monoclinic HfO<sub>2</sub>, nitrogen–aluminum complex (N<sub>O</sub>–Al<sub>Hf</sub>), charge +1, spin 1/2, on the O site with 3 Hf at a mean 2.08 Å, about C1 symmetry, nucleus: Hf with 6 O at 2.06 to 2.24 Å and 1 N at 2.14 Å, 2.14 Å from the atom with the most spin by hybrid DFT (HSE06) (remark: this charge is never the stable one; the isotropic part lacks core polarization) -> principal ¹⁷⁷Hf hyperfine value (smallest in size) -12.1 MHz, principal ¹⁷⁷Hf hyperfine value (middle in size) -12.6 MHz, principal ¹⁷⁷Hf hyperfine value (largest in size) -14.4 MHz